r2SCAN meta-GGA run on rhombohedral AgIr₂Sc₄ (R3̄m) finished: E_f = -0.77 eV per atom
r2SCAN meta-GGA run on orthorhombic Fe₂MnGe₂ (Pmma) finished: E_f = -0.05 eV per atom
r2SCAN meta-GGA run on CaLaNiIr (Amm2) finished: E_f = -0.43 eV per atom
r2SCAN meta-GGA run on trigonal nickel titanium (P31m) finished: E_f = -0.37 eV per atom [experimental value: TiNi (CsCl type, Pm-3m): formation enthalpy = -15.9 kcal/mol (298 K)]
r2SCAN+rVV10 run on cubic NdNaFr₂Br₆ (Fm3̄m) finished: E_f = -2.07 eV per atom
r2SCAN meta-GGA run on orthorhombic W₄Ta₃Ti (Immm) finished: E_f = -0.03 eV per atom
r2SCAN meta-GGA run on monoclinic PdLaSi (P2₁/c) finished: E_f = -0.99 eV per atom
r2SCAN+rVV10 run on monoclinic MnBaCsS₄ (P2₁/m) finished: E_f = -1.37 eV per atom